Calculated properties

MACE-MPA-0+D3(BJ) (machine-learned potential) predicts that an isolated sheet of GeCrTe3 in No. 148 (1L) has an energy of cleavage of 0.47 J m⁻².

PET-MAD-S 1.6 (machine-learned potential) gives ordered Ba0.5Sr0.5TiO3 in No. 225 an incompressibility of 171 GPa.

DFT-PBEsol gives substitutional Fe on the Ga site (site 1 of 3) in InGa5As6 (indium gallium arsenide) in No. 25 (sublattice concentration 1/10) a unit-cell edge length a of 4.045 Å, a unit-cell parameter b of 12.17 Å, a lattice parameter c of 5.746 Å, an average distance from the impurity site to the 4 nearest atoms of 2.378 Å and a relative variation of the volume per atom of -0.940 %.

DFT-PBE gives BaSrSnTiO6 in No. 47 an effective mass of electrons of 0.39 mₑ.

DFT (LDA) gives an isolated sheet of 3R-molybdenum diselenide (4-layer slab) a harmonic mean of the directional hole effective masses of 0.882 mₑ.

DFT-PBE gives substitutional Sn on the As site in Sr2CuAsO6 in No. 225 (sublattice concentration 1/4) (remark: doubtful: it includes the strain energy of another functional's geometry) a substitution energy E_sub of -0.03 eV.

PET-OMAD-S+D3(BJ) (machine-learned potential) gives an isolated sheet of 2H-cadmium iodide in No. 164 (1L) an energy of cleavage of 0.36 J m⁻².

DFT-PBEsol gives chalcopyrite silver gallium sulfide(110) in No. 122 (8.0 Å thick) an ionisation energy of 5.96 eV.

DFT (r2SCAN) predicts that In6Te3Se2S in No. 8 has a calculated bandgap of 0.41 eV.

DFT (r2SCAN) predicts that a neutral N-on-C antisite defect (next to 3 Hf and 3 Ti) in ordered Hf1.5Ti0.5CN in No. 160 (32-site supercell) has a DOS within ~0.4 eV of EF of 0.265 states/eV per atom.

PBE+D3(BJ) predicts that an isolated sheet of Hg2PBr in No. 160 (1L) has a mean NN distance of 2.578 Å, a height difference Δz between the highest and lowest atoms of 4.025 Å and a unit-cell edge length a of 4.338 Å.

hybrid DFT (HSE06) predicts that a neutral Se-on-S antisite (site 1 of 5) in Hf2Sn2S7Se in Cm (24-atom cell) has a calculated max. energy gap near EF of 0.876 eV and a calculated occupied-unoccupied gap of 0.876 eV.